Simulation summary

Formula & Space group & Method & Shortest H–O bond length [Å] & Shortest N–H bond length [Å] & Shortest H–C bond length [Å] & Shortest C–O bond length [Å] & Shortest N–C bond length [Å] & Distance between nearest carbon atoms [Å] \\
\hline
triclinic C₂₂H₃₄MnN₆O₁₂ & P-1 & r2SCAN+rVV10 & 0.97 & 1.02 & 1.08 & 1.24 & 1.32 & 1.37 \\